full-Heusler TiRu2Ge, (100) surface by DFT (r2SCAN) → work function 3.49 eV